[r2SCAN+rVV10] TiCs2TeS2 (space group Cmcm): quadrupole coupling size (S) = 2.58 MHz, highest NQR line (S) = 1.35 MHz
[r²SCAN] GaMgCu2S4 (space group I-42m): quadrupole coupling size (Mg) = 1.75 MHz, highest NQR line (Mg) = 0.524 MHz, field gradient Vzz (Ga) = -1.09 ×10²¹ V/m², field gradient's asymmetry (Ga) = 0.00, quadrupole coupling size (Ga) = 4.52 MHz, highest NQR line (Ga) = 2.26 MHz
[r²SCAN] ZnZr4Sc (space group P4/mmm): quadrupole coupling size (Zn) = 3.85 MHz, highest NQR line (Zn) = 1.16 MHz
[r²SCAN] VNiRhZn (space group P4mm): quadrupole coupling size (Ni) = 5.01 MHz, highest NQR line (Ni) = 2.50 MHz, field gradient Vzz (Rh) = -1.93 ×10²¹ V/m², field gradient's asymmetry (Rh) = 0.00, field gradient Vzz (Zn) = -1.89 ×10²¹ V/m², field gradient's asymmetry (Zn) = 0.00
[r²SCAN] AlAuNiHf (space group P-3m1): quadrupole coupling size (Ni) = 6.53 MHz, highest NQR line (Ni) = 3.27 MHz
[r2SCAN+rVV10] ordered KIn0.5Ga1.5I3 (space group C2/m): quadrupole coupling size (In) = 13.5 MHz, highest NQR line (In) = 2.24 MHz
[r²SCAN] NbHfCAs (space group P-6m2): quadrupole coupling size (Nb) = 13.5 MHz, highest NQR line (Nb) = 2.25 MHz, field gradient Vzz (C) = 0.01 ×10²¹ V/m²
[r2SCAN+rVV10] CsAgCu2I4 (space group I222): quadrupole coupling size (I) = 391 MHz, highest NQR line (I) = 104 MHz
[r2SCAN+rVV10] InBi2Se4 (space group R-3m): quadrupole coupling size (In) = 10.9 MHz, highest NQR line (In) = 1.82 MHz
[r²SCAN] LiBF4 (space group P3121): quadrupole coupling size (B) = 0.024 MHz, highest NQR line (B) = 0.012 MHz
[r2SCAN+U] VCaF6 (space group P-1): quadrupole coupling size (V) = 14.3 MHz, highest NQR line (V) = 3.06 MHz
[r2SCAN+U] TiLaCaO4 (space group Aem2): quadrupole coupling size (La) = 75.3 MHz, highest NQR line (La) = 15.4 MHz, field gradient Vzz (Ti) = -8.57 ×10²¹ V/m², field gradient's asymmetry (Ti) = 0.09, quadrupole coupling size (Ti) = 51.2 MHz, highest NQR line (Ti) = 11.0 MHz
[r²SCAN] ScLuO3 (space group P63/mmc): quadrupole coupling size (Sc) = 24.5 MHz, highest NQR line (Sc) = 5.26 MHz
[r2SCAN+rVV10] GdCsSiS4 (space group P212121): quadrupole coupling size (Gd) = 235 MHz, highest NQR line (Gd) = 130 MHz, field gradient Vzz (Si) = -1.15 ×10²¹ V/m², field gradient's asymmetry (Si) = 0.49
[r²SCAN] Sn3CaSr6N2 (space group Cmmm): quadrupole coupling size (N) = 0.364 MHz, highest NQR line (N) = 0.302 MHz
[r²SCAN] Ba3MgRhO6 (space group R-3c): quadrupole coupling size (Mg) = 7.93 MHz, highest NQR line (Mg) = 2.37 MHz, field gradient Vzz (Rh) = -16.6 ×10²¹ V/m², field gradient's asymmetry (Rh) = 0.23, field gradient Vzz (O) = 8.62 ×10²¹ V/m², field gradient's asymmetry (O) = 0.20